DFT results

- Sn2Ge5Si [P3m1], In substituting for Sn (next to 1 Ge and 3 Si), 25% In: B3LYP (remark: doubtful: the smearing may have much effect on the result) M_tot per cell 0.129 μ_B, maximum site-projected spin moment 0.038 μ_B
- Sn₃PtS₇Se [R3m], P_Se, 1 of 4 replaced: r2SCAN M_tot per cell 1 μ_B, maximum site-projected spin moment 0.386 μ_B
- Mg₂PCl [P3m1], v_Mg⁰ (4-fold site), 36-atom host supercell: PBE+D3 (remark: doubtful) M_tot per cell 0.219 μ_B, maximum site-projected spin moment 0.049 μ_B
- Ag₂InGaTe₄ [I4̄], Ti_Ga, 1 of 5 replaced: HSEsol M_tot per cell 1 μ_B, maximum site-projected spin moment 0.919 μ_B
- ordered AlTe₀.₅Se₀.₅, Bi_Se in a sheet, 1 of 12 replaced: PBE+D3 M_tot per cell 1 μ_B, maximum site-projected spin moment 0.523 μ_B
- GeSi₂N₄ [P2₁/m], vanadium-for-Ge substitution, 1 of 4 replaced: PBEsol (remark: doubtful) M_tot per cell 0.999 μ_B, maximum site-projected spin moment 0.912 μ_B
- Al₃PAsSb [Cm], v_Al⁰ (next to 1 As, 1 P and 2 Sb), 54-atom host supercell: RPBE+D3 (remark: doubtful: the moment doesn't fit the electron count, so bands are partly filled on this k-mesh) M_tot per cell 0.664 μ_B, maximum site-projected spin moment 0.077 μ_B
- Li₂TaNbO₆ [R3], Ta_Li⁰ (site 2 of 2), 40-atom host supercell: PBEsol M_tot per cell 2 μ_B